DFT results

With r2SCAN with HSE06 band edges, we obtain for a substitutional gallium impurity at the aluminum site in YAG (yttrium aluminum garnet) (Ia3̄d) (on the 24d site with 4 O neighbours at a mean 1.77 Å, with the pure elements as reservoirs) (remark: not checked against measurements) a defect formation enthalpy with the Fermi energy at midgap of 2.98 eV and a most stable charge state with the Fermi level at midgap of 0.00 e. Calculations on an O atom (bonded to 3 In; 3.75 Å from the defect) at interstitial H (charge -1; as H on metal; nearest metals In at 1.8 Å, In at 2.3 Å, In at 2.5 Å, In at 2.5 Å and In at 3.2 Å) in am-In₂O₃ with r²SCAN (remark: not checked against measurements; a learned potential made the glass; usually not the lowest form at this charge; without the cell's charged background, about 0.2 eV higher per unit of positive charge; with the core hole its sign may differ) yield an O 1s binding energy shift without final-state effects, relative to the O average in the defect-free film of -0.12 eV and an initial-state contribution to the O 1s binding energy shift, referenced to the same atom with no defect present of 0.10 eV. Calculations on the O atom (of those within 4 Å) whose 1s level changes most at an O vacancy (charge +2) in amorphous In-Zn oxide (In:Zn = 1:2) with HSE06 on r2SCAN geometries (remark: such values missed their lab check; a learned potential made the glass; some sites aren't minima in HSE06; some sites include a lasting rearrangement of the glass) yield a 8-site mean of the magnitude of C_Q = eQV_zz/h for O-17 of 3.66 MHz, a minimum absolute nuclear quadrupole coupling constant C_Q of oxygen-17 among 8 sites of 1.57 MHz, a ¹⁷O C_Q magnitude (max of 8 sites) of 5.77 MHz and a 1σ variation over 8 sites in the unsigned ¹⁷O NMR quadrupolar coupling C_Q of 1.41 MHz. Calculations on a Cl atom (bonded to Ga, and to Ir of the surface; one of 2 alike) of intact adsorbed GaCl3 on Ir(111) (clean surface) (coverage 0.98 per nm²) with PBEsol ΔSCF on r2SCAN+rVV10 geometries (remark: its lab check passed, but had no case like this; at best metastable, as a reacted form is lower) yield a Cl 2p3/2 BE (vs. EF, one-point calibration to experiment) of 198.14 eV. Calculations on a threefold-coordinated Si atom with one dangling bond and three O neighbours, near the interface between SiO₂ and Si₀.₅Ge₀.₅(001) strained to the Si lattice (3.6 Å into the amorphous SiO2 from interface 2, total charge 0, reaction: Si• + HF → Si-F + H) with RPBE + transition-state theory with a kT/h prefactor (remark: one path at one site in one model; the released atom ends up bonded, not free; more than one step, with one saddle converged; not checked against measurements) yield a log10 kf (kf in s⁻¹, ZPE-corrected) at 125 °C of 3.6 and a log10 kf (kf in s⁻¹, ZPE-corrected) at 400 °C of 7.6. With HSE06 on r2SCAN geometries, we obtain for an In atom (bonded to 6 O; 3.12 Å from the defect) at interstitial H (charge +1; as a hydroxyl; nearest metals In at 2.5 Å, Zn at 2.6 Å, In at 2.8 Å, In at 2.8 Å and Zn at 2.8 Å) in amorphous indium gallium zinc oxide with an atomic ratio of In:Ga:Zn = 3:1:1 (remark: such values missed their lab check, which had only other elements; a learned potential made the glass; includes a lasting rearrangement of the glass) a ¹¹⁵In NMR quadrupolar coupling parameter C_Q of -124 MHz. With PBEsol on rescaled r2SCAN geometries, we obtain for the argon interstitial in titanium mononitride (Fm3̄m) (Ar takes a site of N and pushes that atom out, under 1 bar of Ar, if no compound forms) (remark: not checked against measurements; the small cell strains the interstitial, raising its energy) a log₁₀ solubility of Ar (Ar/host atomic ratio) at 100 °C of -197.7, a log₁₀ solubility of Ar (Ar/host atomic ratio) at 400 °C of -112.3 and a log₁₀ solubility of Ar (Ar/host atomic ratio) at 800 °C of -72.6. Calculations on aqueous Si(OH)-Si under the dimer of a nine-atom cage cut from Si(100) and capped with H (before any attack on the bond shown by the dash) with B3LYP-D4/C-PCM yield a Si(central)–Si(leaving) bond length of 2.359 Å. With rev-vdW-DF2, we obtain for an ordered monolayer of the thiol C2H6S (R-SH → RS* + ½ H2, R = ethyl) on unmodified molybdenum (110) (4.09 molecules per nm², 2 per cell) (remark: not checked against measurements) an energy change per molecule on reaction of the gas with the uncoated surface (negative if energy is released) of -2.59 eV, an energy change per unit area on reaction of the gas with the uncoated surface (negative if energy is released) of -10.6 eV/nm² and a work function Φ of the uncoated substrate of 4.85 eV. With r2SCAN on r2SCAN+rVV10 geometries, we obtain for an O atom (in C2CoNO3; bonded to N) of reacted Co(CO)3(NO) (split into C2CoNO3 (on Al and Ru) and CO (on Ru)) on bare RuAl(110) (coverage 1.00 per nm²) (remark: other products may be lower) an O Bader charge (ground state) of -0.45 e, a Bader charge on core-ionised O, counting the hole's positive charge of -0.46 e and a Bader electrons gained by the adsorbate upon core-hole creation (overestimates the charge transfer) of 0.99. With r2SCAN+rVV10, we obtain for adsorbed Mo(CO)₆ on amorphous SiO₂ at an OH coverage of 4.1 groups per nm² (coverage 0.69 per nm², intact) (remark: one small patch, and a learned potential made the glass; the surface is metastable, as it has a lower form) an E_def(surface) of 0.15 eV, a distortion energy of the adsorbate, E_dist,ads of 0.07 eV, an adsorbate-surface interaction energy E_int at the adsorbed geometry of -0.98 eV and a nonlocal dispersion contribution to the adsorption energy of -0.51 eV. With r2SCAN+rVV10//rev-vdW-DF2, we obtain for atomic H adsorbed on Ru(0001) precovered with 1.9 dmpd per nm² (1.59 nm² cell, dmpd: 2,4-dimethylpentadienyl) (remark: the same calculation in rev-vdW-DF2 missed its lab check on clean surfaces) a formation energy referenced to gas-phase H₂ of -0.56 eV.